Calculated properties

When the reaction OH* + Hhfac → hfac* + H2O (Hhfac = hexafluoroacetylacetone (enol)) on a-HfO2 (6.7 OH/nm²) (10 Pa gas pressure, 1.19 nm² cell) is calculated with transition-state theory on rev-vdW-DF2//r2SCAN+rVV10 (remark: not checked against measurements; one patch of a glass that a learned potential made; other bonds change too), the 250 °C desorption rate constant of the gaseous product, as log10(k/s⁻¹) is 1.0.

When the reaction O-H* + TiBr4 → O-TiBr3* + HBr at a full inhibitor layer of (dimethylamino)trimethylsilane (bound by SiMe3(NMe2) + H* → SiC3H9* + C2H7N; 2.8 per nm²), less one molecule per cell, on a-SiO2 (4.1 OH/nm²) (10 Pa gas pressure, 1.45 nm² cell) is calculated with transition-state theory on r2SCAN+rVV10 (remark: not checked against measurements; one patch of a glass that a learned potential made; the slab has a lower form; with estimated vibrations), the 400 °C desorption rate constant of the gaseous product, as log10(k/s⁻¹) is 13.1 and the log10 of the fraction of impinging molecules that react at 400 °C is -6.4.

We ran transition-state theory on optB88-vdW//r2SCAN+rVV10 on the reaction [C4H9S]* + Ru(tmm)(CO)3 → [C4H9S]Ru(tmm)(CO)2* + CO (Ru(tmm)(CO)3 = tricarbonyl(trimethylenemethane)ruthenium) at a full inhibitor layer of butanethiol (bound by BuSH → C4H9S* + ½ H2; 6.1 per nm²), less one molecule per cell, on bare Cu(111) (1.48 nm² cell, gas at 10 Pa) (remark: not checked against measurements; with estimated vibrations) and found that its 250 °C desorption rate constant of the gaseous product, as log10(k/s⁻¹) is 10.3.

When the reaction C2H5O* + H2O → EtOH + OH* at a full inhibitor layer of ethanol (bound by EtOH → C2H5O* + ½ H2; 4.2 per nm²) on bare platinum(111) (10 Pa gas pressure, 1.67 nm² cell) is calculated with transition-state theory on r2SCAN+rVV10 (remark: this method missed its lab check on layers' densities and losses; other bonds change too), the 250 °C desorption rate constant of the gaseous product, as log10(k/s⁻¹) is 8.7 and the log10 of the fraction of impinging molecules that react at 250 °C is -8.9.